Simulation summary

1. Ti3Zr2C2N3(100) surface (space group C2/m, No. 12), slab thickness = 13.5 Å: vdW-DF-cx (remark: doubtful: it includes the strain energy of another functional's geometry) surface energy per unit area 4.1 J m-2